DFT results

| Formula | Symmetry | Theory | Width of the hyperbolic range of photon energy [eV] | Chroma C* | Lightness L* | Redness a* | Yellowness b* | Least plasma energy over polarisations [eV] |
|---|---|---|---|---|---|---|---|---|
| Mo1 N4 Ti4 | I4/m, #87 | r2SCAN | 0.00 | 3 | 83 | 0.00 | 3 | 2.46 |
| Fe2Ni3 | C2/m | r2SCAN | 0.00 | 2 | 84 | 0.00 | 2 | 6.21 |